Within CCSD(T)//ωB97X-D3(BJ), the vapor-phase conversion of BBr(CH3)2 and Al(CH3)3 into B(CH3)3 and Al(CH3)2Br by exchange of ligands (remark: not checked against measurements) is found to have a ΔH_rxn at 298 K of -83.7 kJ/mol. the gas-phase metathesis of YCl3 with SiH3N(CH3)2 to form Y(N(CH3)2)Cl2 and SiH3Cl was studied in CCSD(T)//ωB97X-D3(BJ) (remark: not checked against measurements), where its ΔH_rxn at 298 K equals 64.5 kJ/mol. the protonolysis reaction Al(CH3)2Cl(g) + CH3SH(g) → Al(CH3S)(CH3)Cl(g) + CH4(g) was studied in PW6B95-D3(BJ)//ωB97X-D3(BJ), where its ΔH_rxn at 298 K equals -108.5 kJ/mol. gas-phase silyl group transfer between NiCl2 and Si2Cl6 producing Ni(SiCl3)Cl and SiCl4 was studied in CCSD(T)//ωB97X-D3(BJ) (remark: not checked against measurements; a large T1 diagnostic; an atom bridges the metal and another atom in the product), where its ΔH_rxn at 298 K equals -31.6 kJ/mol. Within CCSD(T)//ωB97X-D3(BJ), the protonolysis reaction GaF2I(g) + HI(g) → GaFI2(g) + HF(g) is found to have a ΔH_rxn at 298 K of -46.4 kJ/mol. Within r²SCAN-D4//ωB97X-D3(BJ), the protonolysis reaction AlH2F(g) + H2(g) → AlH3(g) + HF(g) is found to have a ΔH_rxn at 298 K of 184.9 kJ/mol. the gas-phase protolysis Ti(CH3)2Cp2 + N2H4 → Ti(NH2NH)(CH3)2Cp + CpH was studied in ωB97M-V//ωB97X-D3(BJ) (remark: this method missed its lab check on transition metals' reaction enthalpies), where its ΔH_rxn at 298 K equals 33.3 kJ/mol, its Gibbs free energy change for the reaction at 100 °C and 1 bar equals 20.9 kJ/mol, its Gibbs free energy change for the reaction at 200 °C and 1 bar equals 17.5 kJ/mol, its Gibbs free energy change for the reaction at 300 °C and 1 bar equals 14.0 kJ/mol and its Gibbs free energy change for the reaction at 400 °C and 1 bar equals 10.4 kJ/mol. Within PBE0-D3(BJ)//ωB97X-D3(BJ), the vapor-phase conversion of WOCl4 and In(CH3)3 into WO(CH3)Cl3 and In(CH3)2Cl by exchange of ligands (remark: not checked against measurements) is found to have a ΔH_rxn at 298 K of -60.4 kJ/mol.